Simulation summary

hafnium silicon telluride (HfSiTe) (space group P4/nmm, no. 129), spin-orbit: if heavy
functional: Ziman's formula (on r2SCAN's electron-phonon coupling, with PBEsol's spin-orbit correction)
phonon-limited TCR at 300 K (r2SCAN, including any SOC correction): 0.396 % per K

CdAl$_3$Sb$_4$(1 0 0) surface (space group I$\bar{4}$2m, no. 121)
functional: r2SCAN
ionisation energy: 5.07 eV

BiRuIrTeSe$_2$ (space group Pc, no. 7)
functional: optB86b-vdW
volumetric mass density: 10.53 g/cc
ΔE vs. competing phases: 50 meV per atom

KFePtO$_4$ (space group P2$_1$/m, no. 11)
functional: r2SCAN+U
average volume per atom: 14.5 Å³ per atom